non-crystalline SiO₂ with 4.1 surface OH groups per square nanometer, reaction O-[C4H12NSi]* + Hf(OiPr)4 → O-Hf(OiPr)3* + [C4H12NSi]OiPr (Hf(OiPr)4 = tetraisopropoxohafnium) at a full inhibitor layer of bis(dimethylamino)dimethylsilane (bound by SiMe2(NMe2)2 + H* → SiC4H12N* + C2H7N; 2.1 per nm²), less one molecule per cell,, 1.45 nm² cell / ωB97M-V//r2SCAN+rVV10 (remark: not checked against measurements; an unconfirmed saddle; crowded by its periodic images; one patch of a glass that a learned potential made; the reference layer relaxed to a lower form; the slab has a lower form) / ΔE‡ (from the adsorbed state): 1.47 eV
H-covered Si(001)-2×1, reaction BCl3(g) + H* → BCl2* + HCl(g) (exchange with a surface group; the two bonds swap partners) at a surface Si atom, 2.36 nm² cell / ωB97M-V//r2SCAN+rVV10 with a CCSD(T) cluster correction (remark: not checked against measurements) / transition-state energy relative to the adsorbed state: 1.72 eV / E_TS relative to separated reactants: 1.40 eV / ΔE‡_rev (adsorbed products): 1.09 eV / energetic span of the reaction path, desorption included (largest rise from any state to a later one): 1.72 eV
otherwise H-covered 4H-SiC(0001) with bilayer steps, reaction CH3* + H* → CH2* + H2(g) (elimination from an adsorbed fragment; the group's H leaves with the other site's H, and its C atom bonds to that site) at an atom of a step's edge and a top atom bonded to it (C-CH3 and Si-H), 2.62 nm² cell / r2SCAN+rVV10 (remark: not checked against measurements) / activation energy E_a: 3.47 eV / ΔE‡_rev (adsorbed products): 1.16 eV
NH₂/NH-terminated β-Si₃N₄(0001) (6.0 and 6.0 nm⁻², respectively), etch step (*N)2Si(OH)2 + H2O(g) → (*N)Si(OH)3 + *NH (H2O breaking the Si-N back bond; once the site has reacted with 1 H2O; the site also has a dative bond to *NH2), 1.50 nm² cell / r2SCAN+rVV10 (remark: this method missed its lab check on barriers; a higher saddle may lie on the way; a lower path may exist) / ΔE‡ relative to the adsorbed state: 1.15 eV / transition state energy with respect to the separated reactants: 0.56 eV
clean Ge(001)-(2×1) apart from the reaction site, reaction C2H5* → H* + C2H4(g) (β-hydride elimination; the group's β H atom goes to a surface Ge atom that is two bonds from its site) at the two atoms of one dimer (Ge-C2H5 and Ge-H), 2.56 nm² cell / r2SCAN+rVV10 (remark: not checked against measurements) / activation energy E_a: 1.81 eV / ΔE‡_rev (adsorbed products): 0.53 eV / energetic span of the reaction path, desorption included (largest rise from any state to a later one): 1.97 eV
otherwise clean Si(001)-2×1, reaction Cl* + H* → HCl(g) (recombinative desorption) at the two atoms of one dimer (Ge-Cl and Ge-H), 2.36 nm² cell / RPBE//r2SCAN+rVV10 (remark: r2SCAN+rVV10 missed its lab check on barriers) / activation energy E_a: 1.45 eV / ΔE‡_rev (adsorbed products): 0.12 eV / energetic span of the reaction path, desorption included (largest rise from any state to a later one): 1.45 eV
non-crystalline Al₂O₃ with 7.2 surface OH groups per square nanometer, reaction SiPh(OMe)3 → SiPh(OMe)2* + OMe* (SiPh(OMe)3 = trimethoxy(phenyl)silane), 2.22 nm² cell / optB88-vdW//r2SCAN+rVV10 (remark: r2SCAN+rVV10 missed its lab check on barriers; one patch of a glass that a learned potential made; the slab has a lower form) / ΔE‡ (from the adsorbed state): 1.19 eV / E_TS relative to the separated reactants: -0.64 eV
bare amorphous InGaZnO4, etch step CHF3(g) → CHF2 (on 1 O) + F (on 1 Ga) (CHF3 breaking its C-F bond), 1.16 nm² cell / ωB97M-V//r2SCAN+rVV10 (remark: not checked against measurements; a lower path may exist; one patch of a glass that a learned potential made) / ΔE‡ relative to the adsorbed state: 2.15 eV / transition state energy with respect to the separated reactants: 1.41 eV / backward reaction barrier: 3.38 eV